crystal & symmetry & system & method & remark & result \\
\hline
K2TlVSe4 & I-42m & (100) surface, 7.8 Å film & GGA-PBEsol & - & computed Eg 1.40 eV \\
plumboselite (Pb₃SeO₅) & - & - & r2SCAN+rVV10 & - & computed Eg 3.00 eV \\
B20 iron monosilicide & - & Ir replacing Si (IrSi), 25% Ir-doped & HSE & doubtful: the moment doesn't fit the electron count, so bands are partly filled on this k-mesh & computed energy separation between the highest filled and lowest empty states 0.000 eV; total magnetic moment per cell 10.26 μ_B; largest local magnetic moment (spin contribution) 2.687 μ_B \\
CuNb₂O₆ (copper niobate) & - & (100)-oriented film, about 11 Å thick, orientation given in the ordered crystal's axes, with sulfur in place of the outermost oxygen & HSE & doubtful & CBM depth below vacuum 5.42 eV \\
orthorhombic Sr₄MoAlO₈ & Cmmm & neutral O vacancy defect (VO) (next to 1 Al), simulation box of 28 atoms & GGA-PBEsol & doubtful: differences from other cells or methods may come from unequal k-meshes, smearings or other settings & largest local magnetic moment (spin contribution) 0.957 μ_B \\
triclinic Au₆Cu₃Ga₂ & P-1 & (100) face, d_slab = 9.1 Å & HSE & - & computed Eg 0.00 eV \\
Ta5WMo6 & Immm & - & EAM (force field) & without LO-TO splitting & maximum zone-center phonon frequency (no LO-TO splitting) 238 cm⁻¹ \\
tetragonal NpS₂ & P4/nmm & (001) face, d_slab = 7.5 Å & r²SCAN & - & computed Eg 0.00 eV \\
orthorhombic La₃Pd₃Ge & Imm2 & - & HSE & - & DOS near EF (about ±0.2 eV) 0.454 states/eV per atom \\
tetragonal Li₂UF₈ & I4/mmm & - & HISS & - & maximum zone-centre vibrational frequency of the computational cell 631.9 cm⁻¹ \\
orthorhombic TiSi₆C₇ & Imm2 & B replacing C (BC) (site 2 of 4), 7.14% B-doped & GFN1-xTB (tight binding) & - & computed energy separation between the highest filled and lowest empty states 0.000 eV \\
rhombohedral Sc₂BiSe & R-3m & (10-10) face, d_slab = 3.4 Å & r²SCAN & - & DOS near EF (about ±0.2 eV) 1.127 states/eV per atom \\
cubic PdCu₂Al & F-43m & (110) face, d_slab = 4.2 Å & vdW-DF-cx & - & DOS near EF (about ±0.2 eV) 0.376 states/eV per atom \\
triclinic Y₆Si₂SbTe₃ & P-1 & neutral Y vacancy defect (VY) (next to 3 Si and 3 Te), 36-atom cell, chemical potentials of the pure elements & GGA-PBEsol & - & defect formation enthalpy ΔHf 4.55 eV \\
tetragonal AuHf & P4/nmm & neutral O interstitial defect (Oᵢ), 32-atom cell, chemical potentials of the pure elements & r²SCAN & doubtful & defect formation enthalpy ΔHf -5.24 eV \\
NaCaNi4In4 & P-1 & - & GAM & - & formation energy 0.13 eV/atom \\
triclinic SrAgAuSiTe₃Se & P1 & - & r²SCAN & - & bulk modulus K 16 GPa \\
tetragonal Ti₃Ru₂ & P4/mmm & (101) face, d_slab = 9.0 Å & LDA & doubtful: it includes the strain energy of another functional's geometry & γ_surf 3.20 J/m² \\
rhombohedral Zr₂Ti₂VN₅ & R-3m & Na replacing Zr (Na_{Zr}), 1 of 8 replaced & HSE & doubtful: the cells may differ in a second way, such as a distortion that only some of them made, so their differences needn't come from the stated change & DOS near EF (about ±0.4 eV) 0.291 states/eV per atom \\
orthorhombic Sr₂CuO₃ (distrontium cuprate) & Immm & La replacing Sr (LaSr), 1 of 10 replaced & GGA-PBEsol & - & DOS near EF (about ±0.4 eV) 0.171 states/eV per atom \\
trigonal CoCuAl₄ & P3m1 & neutral Cu-on-Al antisite (CuAl) (next to 6 Al, 3 Co and 3 Cu), 24-atom cell, chemical potentials of the pure elements & LDA & doubtful: it includes the strain energy of another functional's geometry & defect formation enthalpy ΔHf 0.67 eV \\
PdF4 & Fdd2 & - & HSE & - & computed Eg 2.90 eV \\
La2RuNi3Si4 & P-4m2 & - & GGA-PBEsol & - & formation energy -0.85 eV/atom \\
monoclinic KCr₃S₅ & C2/m & neutral Cr vacancy defect (VCr) (site 4 of 4), 36-atom cell, chemical potentials of the pure elements & optB88-vdW & not the ground state; doubtful: it includes the strain energy of another functional's geometry & defect formation enthalpy ΔHf 2.84 eV \\